Formula, Case, Method, Remark, Result
CH2CHCCH2 adsorbed on the Ir(111) surface, -, rev-vdW-DF2, -, net Bader charge on the adsorbate -0.29 e; work function change on adsorption (one adsorbate per 1.03 nm²) -0.72 eV; highest harmonic wavenumber of the adsorbate 3038 cm-1
Al(CH3)3I/θ-CuAl2(001) (Al-terminated), -, rev-vdW-DF2, "some starts fell apart, so it may be short-lived", net Bader charge on the adsorbate -0.82 e; work function change on adsorption (one adsorbate per 1.46 nm²) 0.32 eV; highest harmonic wavenumber of the adsorbate 3072 cm-1
"InMe3 adsorbed on Si(110), with one H on each top Si atom", "molecular adsorption, coverage 0.80 nm⁻²", r2SCAN+rVV10, -, net Bader charge on the adsorbate -0.03 e; vacuum level shift on adsorption 0.15 eV
SiH3SiH2(ads) on CoSi2(111) with Si termination and a precoverage of 16.1 Si/nm², cell cross-section 1.12 nm^2, rev-vdW-DF2, -, net Bader charge on the adsorbate 0.14 e; work function change on adsorption -0.27 eV; highest harmonic wavenumber of the adsorbate 2163 cm-1